Cu<sub>2</sub>GeSeS<sub>2</sub> [Cc, No. 9] by r2SCAN+rVV10 => bulk modulus 81 GPa